Calculated properties

Calculations on interstitial H near the interface of amorphous Al2O3 on amorphous InGaZn4O7 (1.2 Å into the amorphous InGaZn4O7 from interface 1, bonded to 1 O at charge +1, bonded to 1 In at charge -1) with TASK (remark: one site in one model; a metastable level in HSE06; the glass itself may hold the carrier; the same calculation in HSE06 missed its lab check) yield a Fermi level above the amorphous InGaZn4O7 VBM at which charge states 0 and -1 have equal formation energy of 0.75 eV.
Calculations on a near-interface Zn vacancy with added H in an amorphous HfO2/amorphous InGaZn4O7 stack (2.2 Å into the amorphous InGaZn4O7 from interface 1) with HSE (remark: one site in one model; the glass itself may hold the carrier; the passivant doesn't stay bonded at the defect; the defect moves or rebonds away from this site; includes a wider rearrangement of the stack; this method missed its lab check) yield a Fermi level above the amorphous InGaZn4O7 VBM at which charge states +3 and +2 have equal formation energy of 0.96 eV.